DFT results

Co₃Rh₃Pt₂ [Pmm2]; WC; average DOS within approximately ±0.2 eV of the Fermi level: 1.178 states/eV per atom; spin polarization near E_F: -17.42 %; largest local magnetic moment (spin contribution): 1.926 Bohr magnetons
zinc hexafluorotitanate [P3̄1c]; SevenNet-0 (machine-learned potential); atomic volume: 13.4 Å3/atom
C₁₂H₈O₄S₄ [C222₁], +2.4% (001) biaxial strain; sX-LDA; calculated direct gap E_g,dir: 2.123 eV
dinickel silicide [P6₃/mmc], in the Pt₂Si lattice; LAK; average DOS within approximately ±0.2 eV of the Fermi level: 0.513 states/eV per atom; spin polarization near E_F: -19.08 %; largest local magnetic moment (spin contribution): 0.387 Bohr magnetons
PbGe2Si5 [Pmm2], at 2 GPa; DFT (r2SCAN); median photon energy of the optical transitions: 3.715 eV
UIr2Si2 [I4/mmm]; hybrid DFT (HSE06) (remark: doubtful: it includes the strain energy of another functional's geometry); E_f: -1.18 eV per atom
AcInOS₂ [P4/nmm]; MS2; calculated E_gap: 1.85 eV
8H-silicon carbide [P6₃mc], -2.4% (112̄0) biaxial strain; DD-PBE0; calculated E_gap: 2.35 eV; vs expt.: unstrained SiC (8H, P63mc): band gap = 2.86 eV (indirect, exciton gap)
CaCoF5 [C2/m]; DFT (r2SCAN); largest local magnetic moment (spin contribution): 3.219 Bohr magnetons
ditellurium iodide [C2/m], +6.75% [001]/[010] shear strain; HSE06+D3; calculated direct gap E_g,dir: 1.375 eV; strain energy per atom: 5.488 meV per atom; shearing stress (τ): 0.631 GPa
Nb₂CoCu [I4/mmm]; PET-OMat-S (machine-learned potential); single-crystal elastic constant C44: 76.63 GPa; ν_VRH: 0.409
ScIn₃S₆ [R32], ordered R32 structure with 38% unlike-atom pairs; hybrid DFT (HSE06); calculated E_gap: 2.29 eV
CoAg2CuIn2 [P3m1]; DFT-LDA; net magnetic moment μ: 0.17 μB per atom
NiPd₃Au₂Sn₈ [Pm]; hybrid DFT (HSE06); E_f: -0.37 eV per atom
CoCu₂ [P3̄m1]; DFT (PBEsol); average DOS within approximately ±0.2 eV of the Fermi level: 0.778 states/eV per atom; mean Fermi speed: 3.924 10⁵ m/s; spin polarization near E_F: -54.79 %; largest local magnetic moment (spin contribution): 1.495 Bohr magnetons; magnetocrystalline anisotropy K per atom (K > 0 for an easy axis): 0.017 meV per atom; volumetric magnetocrystalline anisotropy K_mc (positive for easy axis, negative for easy plane): 0.253 MJ/m³
La₄PdAg₃ [Pmm2], -1.5% (001) biaxial strain; hybrid DFT (HSE06); atomic volume: 28.1 Å3/atom